1. AlH6Li2Na (P21, no. 4): r2SCAN meta-GGA density 1.28 g/cm^3, energy above the convex hull of competing phases 18 meV atom⁻¹, cohesive energy 2.49 eV per atom
2. BaCl3Cs (Pnma, no. 62): r²SCAN+rVV10 density 3.64 g/cm^3, cohesive energy 4.11 eV per atom
3. MnPt (Pm-3m): r2SCAN meta-GGA density 14.01 g/cm^3, cohesive energy 5.05 eV per atom, Fermi-level density of states 0.412 per eV per atom
4. Sc4NiSb4 (P-1): r2SCAN meta-GGA density 5.71 g/cm^3, energy above the convex hull of competing phases 50 meV atom⁻¹, cohesive energy 4.46 eV per atom, Fermi-level density of states 0.20 per eV per atom
5. F4Fe (P-421m, no. 113): r²SCAN+U density 3.54 g/cm^3
6. BaLiP7 (P-1, no. 2): r2SCAN meta-GGA density 2.42 g/cm^3, energy above the convex hull of competing phases 59 meV atom⁻¹, cohesive energy 3.53 eV per atom
7. BaSb2 (P21/m, no. 11): optB86b-vdW density 6.09 g/cm^3, energy above the convex hull of competing phases -26 meV atom⁻¹, Fermi-level density of states 0.13 per eV per atom
8. Rh5V3 (Amm2, no. 38): r2SCAN meta-GGA density 10.26 g/cm^3, energy above the convex hull of competing phases 19 meV atom⁻¹, cohesive energy 5.57 eV per atom, Fermi-level density of states 0.68 per eV per atom
9. B2DyRe (Pnma, no. 62): DFT (PBE) density 12.12 g/cm^3, energy above the convex hull of competing phases -11 meV atom⁻¹, Fermi-level density of states 0.14 per eV per atom
10. Co2Ga2Zn (C2/m, no. 12): r2SCAN meta-GGA density 7.77 g/cm^3, energy above the convex hull of competing phases 96 meV atom⁻¹, cohesive energy 3.39 eV per atom, Fermi-level density of states 0.54 per eV per atom
11. F6K2NaV (Fm-3m, no. 225): r2SCAN meta-GGA density 3.10 g/cm^3, energy above the convex hull of competing phases -39 meV atom⁻¹, cohesive energy 4.49 eV per atom
12. CeO6U2 (P-3m1, no. 164): r²SCAN+U density 9.64 g/cm^3, energy above the convex hull of competing phases 9 meV atom⁻¹, Fermi-level density of states 0.63 per eV per atom